Computed values

interstitial O atom beneath the NiAl(100) surface with Al termination, the most weakly bound atom of an adsorbed layer of 10.6 O atoms/nm² (7 per cell), with the others left on the surface, most stable site up to 2.15 Å deep | BEEF-vdW on rescaled rev-vdW-DF2 geometries (remark: the same calculation in rev-vdW-DF2 missed its lab check on pure metals; the layer reconstructs the surface, and other reconstructions may be lower; a whole plane shifted sideways, so it may depend on the slab's size; metastable, as a structure with a displaced host atom lies lower; reference state: metastable, as a structure with a displaced host atom lies lower) | relative energy vs. surface O: 1.59 eV